Computed values

compound; symmetry; method; bulk modulus B0 [GPa]
orthorhombic BaSr3SSe3; Pmmm, No. 47; PET-MAD-S 1.6 (machine-learned potential); 45
Ba2CaSe3; P-3m1; PBEsol; 43
orthorhombic Ca3ZnO4; Cmmm, No. 65; optB88-vdW; 124
rhombohedral In2Ga2AlN5; R3m, No. 160; PET-OMat-S (machine-learned potential); 145
tetragonal W3VGeSi7; P4mm, No. 99; PET-MAD-S 1.6 (machine-learned potential); 193
AgAu3TeSe; Cm; rVV10; 29
monoclinic Gd3CuAg2O6; C2/m, No. 12; r2SCAN; 115
RbYIn2F6; R3; SevenNet-0 (machine-learned potential); 11
tetragonal Al4C2SSe; I-4, No. 82; PET-OMat-S (machine-learned potential); 106
Zr2Co2Ag; Immm; PBEsol; 154
orthorhombic ZnAlInO4; Imma, No. 74; PBEsol; 167
orthorhombic BaCaCu4Si4N2; Cmmm, No. 65; PET-OMAD-S (machine-learned potential); 102
hexagonal MgRhGa; P-62m, No. 189; PET-MAD-S 1.6 (machine-learned potential); 109
InGa5P5Sb; P3m1; PET-OMat-S (machine-learned potential); 64
orthorhombic BaCa2F6; Immm, No. 71; PET-MAD-S 1.6 (machine-learned potential); 75
trigonal InGaAlP3; P3m1, No. 156; MACE-MPA-0 (machine-learned potential); 81
orthorhombic Zr4N4At3Br; Fmm2, No. 42; rVV10; 42
tetragonal Cu2GaBS4; I-4, No. 82; PBEsol; 105
PtPdNi2Si2; P4mm; HSE06; 219
monoclinic Cs2Te5; C2/m, No. 12; r2SCAN; 14
ZrTi2B6; R-3m; PET-OMat-S (machine-learned potential); 234
monoclinic Cd4Hg2S3TeSe2; Cm, No. 8; PET-OMAD-S (machine-learned potential); 52
orthorhombic K4NaLi3S2Se2; Fmm2, No. 42; PET-OMAD-S (machine-learned potential); 25
tetragonal SrMgAl3; I-4m2, No. 119; PBEsol; 51